bare Cu(111) versus amorphous Si3N4 with 4.3 NH2 and 4.3 NH per nm², initial uptake of tetrakis(tert-butoxo)hafnium after the inhibitor pyridine (100 Pa; a full layer wherever it stays), precursor at 10 Pa by transition-state theory on optB88-vdW//r2SCAN+rVV10 (no better than guessing on published processes) (remark: r2SCAN+rVV10 missed its lab check on sticking probabilities; first steps on ideal surfaces, not a film's selectivity; one patch of a glass that a learned potential made; the slab has a lower form; this approach missed its lab check on selectivity; uptake on Cu(111) is rough) -> log10 of the uptake rate on Cu(111) over that on Si3N4 (150 °C) -0.5